PBE+U run on barium iron vanadium fluoride (BaFeVF7) (space group No. 5) finished: atomic volume = 14.2 Å^3/atom